Calculated properties

formula; symmetry; case; theory; remark; result
α-aluminium oxide; R-3c; aluminum-site manganese (Mn_Al), charge-state-specific ground-state geometry; HSE06; not checked against measurements; "charge-state transition level (0/+) referenced to the VBM 2.70 eV; rate of change with pressure of E_T − E_V for the (+1/0) level 17 meV/GPa; d[E_C − ε(+1/0)]/dP 34 meV/GPa"
a-InGaZnO4; -; "O atom (bonded to 1 In, 1 Ga and 2 Zn; 3.59 Å from the defect) at an O vacancy (charge +2; the missing O was bonded to 1 In, 1 Ga and 2 Zn; nearest metals Zn at 1.9 Å, Ga at 2.1 Å, Zn at 2.5 Å, In at 3.0 Å and Ga at 3.1 Å)"; r2SCAN; "not checked against measurements; a learned potential made the glass; without the cell's charged background, about 0.2 eV higher per unit of positive charge; with the core hole its sign may differ"; "initial-state chemical shift of the O 1s binding energy from its mean in the defect-free film 0.07 eV; ΔE_B(O 1s, initial state) with respect to the same site in the defect-free cell 0.06 eV"
the reaction NiCp(NO)(g) + 5 SiH2Cl2(g) → NiSi2(s) + CpH(g) + 3 SiCl2(g) + 4 HCl(g) + NH3(g) + H2O(g); -; -; r2SCAN+rVV10//rev-vdW-DF2; this method missed its lab check, putting depositions too far uphill; "electronic energy of reaction 3.51 eV; thermodynamic driving force as ΔG of reaction at 200 °C, each gas at 1 bar 1.01 eV; thermodynamic driving force as ΔG of reaction at 300 °C, each gas at 1 bar 0.45 eV; thermodynamic driving force as ΔG of reaction at 400 °C, each gas at 1 bar -0.11 eV"
gaseous CF2=CFCH=CH2; -; name: 1,1,2-trifluoro-1,3-butadiene; PBE0-D3(BJ)//ωB97X-D3(BJ); not checked against measurements; vertical detachment energy (VDE) of the anion 1.19 eV
a-Ga2O3; -; "O atom (bonded to 3 Ga; 3.68 Å from the defect) at an O vacancy holding one H (charge +1; as H on metal; the missing O was bonded to 3 Ga; nearest metals Ga at 1.8 Å, Ga at 1.9 Å, Ga at 2.4 Å, Ga at 3.3 Å and Ga at 3.6 Å)"; r2SCAN; "such values missed their lab check; a learned potential made the glass"; "electric quadrupole coupling constant C_Q of the O-17 nucleus 7.08 MHz; asymmetry parameter of the nuclear quadrupole interaction 0.29"
interstitial H in amorphous In-Ga-Zn oxide (In:Ga:Zn = 2:3:1); -; 174-atom sample no. 2, Fermi level at the conduction band minimum, against ½H2; DD-PBE0; "a learned potential made the glass; not checked against measurements; includes a lasting rearrangement of the glass"; minimum formation energy across sites in the -1 charge state (O–H configuration with two electrons trapped nearby) -0.43 eV
amorphous SiO2 with a methylated surface, used as a model of SiOCH, having 2.8 Si-CH3 and 1.4 OH per square nanometer; -; "reaction CoCp(CO)2 → Co(C5H5)(CO)* + CO (CoCp(CO)2 = dicarbonyl(cyclopentadienyl)cobalt) at a full inhibitor layer of bis(dimethylamino)dimethylsilane (bound by SiMe2(NMe2)2 + H* → SiC4H12N* + C2H7N; 0.7 per nm²), 1.45 nm² of surface per supercell"; r2SCAN+rVV10; "not checked against measurements; one patch of a glass that a learned potential made; the slab may have a lower form"; "transition-state energy relative to the separated reactants 1.96 eV; activation barrier relative to the adsorbed state 2.53 eV; ΔE_TS = E_TS(with inhibitor) − E_TS(without inhibitor), best site on each surface 0.75 eV; adsorbed-product state energy with respect to the isolated reactants 1.81 eV; overall reaction energy, separated reactants to separated products 1.96 eV"
SiO2/4H-SiC (polar faces); -; "Si atom (bonded to 4 C at 1.84 to 1.89 Å; 1.8 Å from the defect's centre; 1.4 Å into the 4H-SiC from the interface at the C face (000-1) of 4H-SiC) at a C dangling bond (backed by three Si) (charge 0; spin moment 1 μB; 0.9 Å into the 4H-SiC from the interface at the C face (000-1) of 4H-SiC) in a stack"; PBEsol ΔSCF on HSE06 geometries; "atoms' shifts narrowly missed their lab check; one small model of the interface; the frozen core made Si's shifts 12% too large in test molecules"; "silicon 2p chemical shift excluding final-state screening, referred to the average photoemission line inside the defect-free SiC (4H polytype) -0.17 eV; screening term in ΔE_B(Si 2p), with the mean line inside the defect-free 4H-SiC taken as zero 0.06 eV"